DFT results

When the (101̄0) surface plane of Ti₂Ni₃Cu₃ (R32, rhombohedral) (d_slab = 7.8 Å) is calculated with HISS (remark: doubtful: it includes the strain energy of another functional's geometry), the surface energy is 2.21 J/m².
We ran r2SCAN on the (010) surface plane of HgSbTeI (Cm, monoclinic) (d_slab = 8.5 Å) and found that its surface energy is 0.25 J/m².
We ran PBEsol on the (112̄0) surface plane of Rb₂KAs (P6₃/mmc, hexagonal) (d_slab = 14.6 Å) and found that its surface energy is 0.26 J/m².
When the (101) surface plane of Ir₂AuSi₂ (I4/mmm, tetragonal) (d_slab = 3.5 Å) is calculated with HISS+SOC (remark: doubtful: it includes the strain energy of another functional's geometry), the surface energy is 1.96 J/m².
When the (100) surface of SrRhNiSb2 (P4/nmm) (8.9 Å film) is calculated with r2SCAN, the surface energy is 0.76 J/m².
When the (001) surface of RbTiSe2 (C2/c) (8.3 Å film) is calculated with GAM (remark: doubtful: it includes the strain energy of another functional's geometry), the surface energy is 0.48 J/m².
When the (100) surface plane of ZrTiZnGa (I4̄m2, tetragonal) (d_slab = 4.1 Å) is calculated with HSE06 (remark: doubtful: it includes the strain energy of another functional's geometry), the surface energy is 1.73 J/m².
When the (110) surface plane of Y₂RhPd (Fm3̄m, cubic) (d_slab = 4.8 Å) is calculated with HSE06 (remark: doubtful: it includes the strain energy of another functional's geometry), the surface energy is 1.05 J/m².
We ran LDA on the (100) surface plane of AgAl₃ (P4/nmm, tetragonal) (d_slab = 8.6 Å) (remark: doubtful: it includes the strain energy of another functional's geometry) and found that its surface energy is 1.10 J/m².
We ran PET-MAD-S 1.6 (machine-learned potential) on the (100) surface plane of Nb₃Ru₄Cu (I4/mmm, tetragonal) (d_slab = 6.6 Å) and found that its surface energy is 2.52 J/m².
When the (112̄0) surface plane of SrHfP₂ (R3m, rhombohedral) (d_slab = 7.6 Å) is calculated with PET-MAD-S 1.6 (machine-learned potential), the surface energy is 0.98 J/m².
When the (100) surface plane of Au₃In₄Sn₂ (I4̄m2, tetragonal) (d_slab = 7.0 Å) is calculated with PET-OMat-S (machine-learned potential) (remark: doubtful: the cell's symmetry or starting geometry may have kept it from a lower structure), the surface energy is 0.44 J/m².
When the (110) surface plane of HfTaW₂Si₂ (Fmm2, orthorhombic) (d_slab = 4.4 Å) is calculated with PBEsol, the surface energy is 2.37 J/m².
When the (10-10) surface of PdPtGe (P63mc) (14.2 Å film) is calculated with PET-OMAD-S (machine-learned potential), the surface energy is 1.76 J/m².
We ran MACE-MPA-0 (machine-learned potential) on the (0001) surface of Cr3Fe (R-3m) (4.8 Å film) and found that its surface energy is 3.06 J/m².
When the (112̄0) surface plane of wurtzite AlP (P6₃mc, hexagonal) (d_slab = 3.9 Å) is calculated with r2SCAN, the surface energy is 0.80 J/m².